Computed values

- sapphire (Al₂O₃), Vac_O-Hᵢ pair, charge -1, atom: Al with 1 H at 1.53 Å and 5 O at 1.87 to 2.01 Å, 1.5 Å from the defect: r2SCAN ground-state Bader charge of Al 2.46 e, change in Al Bader charge relative to the perfect crystal -0.05 e
- AlN(10-10), with one F on each top Al and one H on each top N, surface Al atom (bonded to 4 N; 2.4 Å below the surface's top heavy atom; one of 6 alike): r2SCAN on r2SCAN+rVV10 geometries ground-state Bader charge of Al 2.41 e, Bader atomic charge q(Al) in the core-hole final state, hole charge counted 2.72 e
- NiAl(110) (clean surface), surface Al atom (bonded to 6 Ni and 4 Al, and to Zn of the adsorbate; level with the adsorbate-free surface's top heavy atom; one of 2 alike) beside intact adsorbed ZnMe2, coverage 1.08 per nm²: r2SCAN on r2SCAN+rVV10 geometries (remark: at best metastable, as a reacted form is lower) ground-state Bader charge of Al 1.54 e, Bader atomic charge q(Al) in the core-hole final state, hole charge counted -0.04 e